Within PET-OMAD-S (machine-learned potential), LaPtSn₃ (space group I4mm) is found to have a formation energy of -0.7 eV per atom.

Within LDA, Na₂InSbIBr₅ (space group P1) is found to have a formation energy of -1.4 eV per atom.

YScCu₄ (space group C2/m) was studied in r²SCAN, where its lowest optical phonon at the zone centre (negative if imaginary) equals 91.96 cm⁻¹.

Ti₂Cu₅Pd (space group I4/mmm) was studied in HSE06 (remark: doubtful), where its formation energy equals 0.0 eV per atom.